Simulation summary

crystal; case; theory; remark; core-level Ga 2p binding-energy shift (relative to its element's mean in the defect-free film) [eV]
amorphous In-Ga-Zn-O (In:Ga:Zn = 3:2:1); "Ga atom (neighbours O at 1.81, 1.85 and 1.93 Å; H at 1.66 Å; nearest metal In at 3.16 Å; 1.66 Å from the defect) at an O vacancy holding one H (charge +1; as H on metal; the missing O was bonded to 2 In, 1 Ga and 1 Zn; nearest metals Ga at 1.9 Å, Zn at 2.1 Å, In at 2.3 Å, In at 2.7 Å and In at 3.2 Å)"; LAK ΔSCF on r²SCAN geometries; "not checked against measurements; a learned potential made the glass; without the cell's charged background, about 0.2 eV higher per unit of positive charge"; 0.24
Ga-Zn-O in the amorphous phase (Ga:Zn at. ratio 1:2); "Ga atom (with a share of the trapped electrons; neighbours O at 1.90, 1.94 and 1.97 Å; nearest metal Zn at 2.40 Å; 1.92 Å from the defect) at an O vacancy holding one H (charge -1; as H on metal; the missing O was bonded to 2 Ga and 1 Zn; nearest metals Zn at 1.8 Å, Ga at 1.9 Å, Ga at 2.1 Å, Zn at 2.7 Å and Ga at 3.4 Å)"; r²SCAN ΔSCF; "not checked against measurements; a learned potential made the glass; metals trap two of the electrons, and in HSE06 such forms are almost never as stable as charge +1; without the cell's charged background, about 0.2 eV higher per unit of positive charge"; -0.59